Computed values

α-cristobalite SiO2(101) with 4.9 single silanols per nm², reaction O-SiHCl2* + H2O → O-SiCl2(OH)* + H2 (co-reactant's ligand exchange; following O-H* + SiHCl3 → O-SiHCl2* + HCl; the grafted Si is bonded to one O of the surface), 1.63 nm² cell by transition-state theory on HSE06-D3(BJ)//r2SCAN+rVV10 with a CCSD(T) cluster correction (remark: r2SCAN+rVV10 missed its lab check on barriers) -> log10 of the rate of crossing the barrier in s⁻¹ (from the gas at 1 Torr, per free site, 100 °C) -11.1, log10 of the rate of crossing the barrier in s⁻¹ (from the gas at 1 Torr, per free site, 200 °C) -8.6, log10 of the rate of crossing the barrier in s⁻¹ (from the gas at 1 Torr, per free site, 300 °C) -7.1, log10 of the rate of crossing the barrier in s⁻¹ (from the gas at 1 Torr, per free site, 400 °C) -5.9, log10 of the rate constant of crossing the barrier in s⁻¹ (from the adsorbed state, 100 °C) -8.7, log10 of the rate constant of crossing the barrier in s⁻¹ (from the adsorbed state, 200 °C) -4.6
Si(100)-2×1 fully terminated by H–Si–Si–H dimers, reaction Si-H* + SiH3(NMe2) → Si-SiH3* + HNMe2 (ligand exchange on a hydrogen-ended surface), simulation cell of area 1.18 nm² by transition-state theory on rev-vdW-DF2//r2SCAN+rVV10 (remark: not checked against measurements) -> log10 of the rate of crossing the barrier in s⁻¹ (from the gas at 1 Torr, per free site, 100 °C) -7.7, log10 of the rate of crossing the barrier in s⁻¹ (from the gas at 1 Torr, per free site, 200 °C) -6.0, log10 of the rate of crossing the barrier in s⁻¹ (from the gas at 1 Torr, per free site, 300 °C) -4.8, log10 of the rate of crossing the barrier in s⁻¹ (from the gas at 1 Torr, per free site, 400 °C) -4.0, log10 of the rate constant of crossing the barrier in s⁻¹ (from the adsorbed state, 100 °C) -0.9, log10 of the rate constant of crossing the barrier in s⁻¹ (from the adsorbed state, 200 °C) 1.7
otherwise H-covered Ge(001)-2×1, reaction GeCl4(g) → GeCl3* + Cl* (dissociative adsorption) at the two atoms of one dimer (bare Ge and bare Ge), 2.56 nm² cell by transition-state theory on HSE06-D3(BJ)//r2SCAN+rVV10 (remark: r2SCAN+rVV10 missed its lab check on barriers) -> log10 of the rate of crossing the barrier in s⁻¹ (from the gas at 1 Torr, per free site, 300 °C) 4.1, log10 of the rate of crossing the barrier in s⁻¹ (from the gas at 1 Torr, per free site, 400 °C) 3.8, log10 of the rate of crossing the barrier in s⁻¹ (from the gas at 1 Torr, per free site, 500 °C) 3.5, log10 of the rate constant of crossing the barrier in s⁻¹ (from the adsorbed state, 300 °C) 10.0, log10 of the rate constant of crossing the barrier in s⁻¹ (from the adsorbed state, 400 °C) 10.4, log10 of the rate constant of crossing the barrier in s⁻¹ (from the adsorbed state, 500 °C) 10.6
InP (001) (2x4 mixed-dimer reconstruction, otherwise clean), reaction H2(g) + Cl* → H* + HCl(g) (exchange with a surface group; the molecule's H atom bonds to the surface group's Cl atom, and the rest of the molecule stays on the surface) at a surface In atom, P-H at a neighbouring site, 2.77 nm² periodic surface cell by transition-state theory on HSE06-D3(BJ)//r2SCAN+rVV10 (remark: not checked against measurements) -> log10 of the rate of crossing the barrier in s⁻¹ (from the gas at 1 Torr, per free site, 400 °C) -5.9, log10 of the rate of crossing the barrier in s⁻¹ (from the gas at 1 Torr, per free site, 550 °C) -4.0, log10 of the rate of crossing the barrier in s⁻¹ (from the gas at 1 Torr, per free site, 700 °C) -2.8
H-covered Ge(001)-2×1, reaction GeCl2(g) + H* → GeHCl2* (insertion in a surface bond) at a surface Sn atom next to Ge, surface supercell of 2.56 nm² by transition-state theory on rev-vdW-DF2//r2SCAN+rVV10 (remark: not checked against measurements) -> log10 of the rate of crossing the barrier in s⁻¹ (from the gas at 1 Torr, per free site, 300 °C) -2.2, log10 of the rate of crossing the barrier in s⁻¹ (from the gas at 1 Torr, per free site, 400 °C) -1.6, log10 of the rate of crossing the barrier in s⁻¹ (from the gas at 1 Torr, per free site, 500 °C) -1.2, log10 of the rate constant of crossing the barrier in s⁻¹ (from the adsorbed state, 300 °C) 3.8, log10 of the rate constant of crossing the barrier in s⁻¹ (from the adsorbed state, 400 °C) 5.1, log10 of the rate constant of crossing the barrier in s⁻¹ (from the adsorbed state, 500 °C) 6.1
GaAs(110) surface without adsorbates, reaction GeH4(g) → GeH3* + H* (dissociative adsorption; GeH3 goes to the Ga atom and H to the As atom) at two bonded surface atoms (bare Ga and bare As), surface supercell of 1.35 nm² by transition-state theory on ωB97M-V//r2SCAN+rVV10 (remark: r2SCAN+rVV10 missed its lab check on barriers) -> log10 of the rate of crossing the barrier in s⁻¹ (from the gas at 1 Torr, per free site, 400 °C) -4.7, log10 of the rate of crossing the barrier in s⁻¹ (from the gas at 1 Torr, per free site, 550 °C) -3.1, log10 of the rate of crossing the barrier in s⁻¹ (from the gas at 1 Torr, per free site, 700 °C) -2.0, log10 of the rate constant of crossing the barrier in s⁻¹ (from the adsorbed state, 400 °C) 2.1, log10 of the rate constant of crossing the barrier in s⁻¹ (from the adsorbed state, 550 °C) 4.0, log10 of the rate constant of crossing the barrier in s⁻¹ (from the adsorbed state, 700 °C) 5.3
(111) SrF₂, ligand transfer F* + AlCl(CH3)2 → CH3* + AlFCl(CH3), which hands CH3 to a top Sr atom (originally bonded to 7 F), cell area 1.29 nm² by transition-state theory on rev-vdW-DF2//r2SCAN+rVV10 (remark: r2SCAN+rVV10 missed its lab check on barriers; a higher saddle may lie on the way; the products lie above the transition state) -> log10 of the rate of crossing the barrier in s⁻¹ (from the gas at 1 Torr, per free site, 350 °C) -7.2, log10 of the rate constant of crossing the barrier in s⁻¹ (from the adsorbed state, 150 °C) -15.8, log10 of the rate constant of crossing the barrier in s⁻¹ (from the adsorbed state, 250 °C) -10.4, log10 of the rate constant of crossing the barrier in s⁻¹ (from the adsorbed state, 350 °C) -6.7
otherwise clean (110)-oriented InAs surface, reaction H2(g) + Cl* → H* + HCl(g) (exchange with a surface group; the molecule's H atom bonds to the surface group's Cl atom, and the rest of the molecule stays on the surface) at a surface In atom, As-H at a neighbouring site, 1.57 nm² periodic surface cell by transition-state theory on rev-vdW-DF2//r2SCAN+rVV10 (remark: not checked against measurements; a lower path may exist) -> log10 of the rate of crossing the barrier in s⁻¹ (from the gas at 1 Torr, per free site, 400 °C) -7.5, log10 of the rate of crossing the barrier in s⁻¹ (from the gas at 1 Torr, per free site, 550 °C) -5.5, log10 of the rate of crossing the barrier in s⁻¹ (from the gas at 1 Torr, per free site, 700 °C) -4.0